Computed values

CoH5Na2 (P4/mmm, No. 123) by PBE -> ΔHf -0.17 eV per atom
CsH (Cmcm, No. 63) by HSE06 -> theoretical band gap Eg 3.47 eV; vs experimental value: CsH (Fm-3m): band gap 4.4 eV (at zero pressure)